DFT results

r2SCAN gives V-for-Ta substitution in amorphous Ta50N32O18 (mean across local environments, one per site) (remark: not checked against measurements; a learned potential made the glass; some hops end in hardly any well; sites were chosen for an easy hop of the host's atom) a vacancy-mediated migration barrier into an adjacent Ta vacancy of 0.97 eV. r2SCAN gives interstitial H in amorphous Sn-Zn-O with an Sn/Zn atomic ratio of 1/2 (O-Sn1Zn3 sites, averaged) (remark: a learned potential made the glass; not checked against measurements) an energy relative to the mean O site, charge state +1 of 0.02 eV. DD-r²SCAN predicts that a pair made of an Al-for-Sn substitution and an In-for-Sn substitution (Al_Sn–In_Sn) in tetragonal rutile SnO2 (ground-state configuration in each charge state) (remark: not checked against measurements) has a relaxation volume ΔV_rel of the -1 charge state, Fermi energy at the valence band edge of -2.2 Å3 and a relaxation volume for q = -1, EF at the CBM of -10.8 Å3. ωB97M-V//ωB97X-D3(BJ) predicts that gaseous CoCp(NMe3) (name: (cyclopentadienyl)(trimethylamine)cobalt) has a Co 3d contribution to the orbital from which the electron is removed in vertical ionisation of 92 %, a C 2p contribution to the orbital from which the electron is removed in vertical ionisation of 6 % and an RMS radius of the vertically ionized orbital of 1.0 Å. RPBE + harmonic transition-state theory on rescaled r²SCAN geometries and vibrations predicts that Cl hopping between interstitial positions in hexagonal Ti5Si3 in P63/mcm, hexagonal (parallel to [001] (fastest direction), Cl2 pressure of 1 bar, dilute-solution approximation, ignoring compound precipitation) (remark: not checked against measurements; one saddle of the network is mostly a move of host atoms, with an assumed prefactor; beyond the dilute limit, so only a formal value) has a base-10 logarithm of the permeability in atoms per meter per second at 100 °C of -5.1, a base-10 logarithm of the permeability in atoms per meter per second at 400 °C of 4.6 and a base-10 logarithm of the permeability in atoms per meter per second at 800 °C of 9.2. ωB97M-V/C-PCM//B3LYP-D4 predicts that the water-phase oxidation of Si-Si in the silicon model cluster SiH2F-SiH3 by peroxyacetic acid with HF (multi-step oxidation pathway, 3 extra explicit waters, 1 mol L⁻¹ pre-associated etchant) (remark: this method missed its lab check) has an activation free energy at 25 °C (largest rise from the reactants or any earlier minimum) of 88.1 kJ mol⁻¹ and a log10 of the Eyring rate constant per bond (s⁻¹) at 25 °C and 1 M preassociated etchant of -2.6. HSE06 on r²SCAN geometries predicts that heavily cadmium-doped InAlP2 (P-4m2) with 12.5% indium-site substitution (1.4×10²¹ cm⁻³) (ordered alloy, periodically repeated neutral dopants, lattice constants fixed at the undoped r2SCAN values, no SOC) (remark: not checked against measurements) has a VBM shift upon doping, with host-core alignment of 0.172 eV, a spectral weight PKm(k) of the valence band edge state of 93 %, a projection of the VBM state onto Cd of 4.9 %, a ΔEC on doping (host-core aligned) of 0.097 eV, a conduction-band-edge spectral weight after doping of 99 % and a fraction of the conduction band edge state on cadmium of 3.2 %. r²SCAN ΔSCF on r²SCAN+rVV10 geometries gives a surface Ti atom (bonded to 6 O; 1.5 Å below the adsorbate-free surface's top heavy atom) beside intact adsorbed ClF3 on hydroxylated anatase TiO2 (001) facet with 4.7 singly coordinated OH groups per nm² (adsorbate coverage of 0.78 per nm²) (remark: its lab check passed, but had no case like this; the real surface's full reconstruction is left out; partly dissociated, with a bond stretched by over 18%; less sure for a transition metal in a compound) a XPS chemical shift of Ti 2p3/2 from the substrate component of -0.04 eV, an initial-state contribution to the substrate-referenced titanium 2p3/2 binding-energy shift of -0.32 eV and a relaxation contribution to the Ti 2p3/2 chemical shift with respect to the substrate peak of 0.28 eV. r2SCAN gives an O atom (bonded to 1 In, 1 Ga and 1 Zn; 2.84 Å from the defect) at an O vacancy (charge +2; the missing O was bonded to 2 Ga and 1 Zn; nearest metals Ga at 2.2 Å, Zn at 2.5 Å, Ga at 2.9 Å, Ga at 3.0 Å and Ga at 3.2 Å) in amorphous oxide with a metal composition of In:Ga:Zn = 1:4:1 (remark: not checked against measurements; a learned potential made the glass; includes a lasting rearrangement of the glass; without the cell's charged background, about 0.2 eV higher per unit of positive charge; with the core hole its sign may differ) an initial-state O 1s binding energy relative to the average for oxygen in the defect-free film of -0.16 eV and an O 1s binding energy shift in the initial-state approximation, relative to the same atom without the defect of -0.07 eV. r²SCAN with HSE06 band edges gives Gd on Al's site in Ga7AlAs8 in F-43m (an ordered alloy) a sole stable charge state of 0.00 e. r2SCAN predicts that Al substituting for Si at the coincidence CoSi2–w-AlN interface (Si-terminated CoSi2(111), N-terminated AlN(000-1)) (solute replacing Si, d = 1.1 Å from the interface plane, solute density 1/1.10 nm⁻², coincidence cell 9:13, twist 13.9°, ε(AlN) = 0.7%, 0.7%) (remark: not checked against measurements; an idealized interface, with no sites tried inside the AlN) has a ΔE_seg from a substitutional site in bulk CoSi2 (negative = attractive) of -0.50 eV. PBEsol predicts that H at the coincidence interface of Cu(111) with N-terminated wurtzite AlN(000-1) (one solute atom per 0.72 nm², matched at 13:9 surface cells, rotated by 13.9°, AlN strained by -2.2% and -2.2%) (remark: the same calculation in r2SCAN missed its lab check; an idealized interface, with no sites tried inside the AlN; the cell's two interfaces act on each other across the thin layer; the fracture surfaces are metastable; the conductor would break within itself first; includes a transfer of charge that parted faces wouldn't have) has a Rice-Wang change in work of separation per solute atom, solute on the AlN fracture surface (negative if embrittling) of -2.20 eV.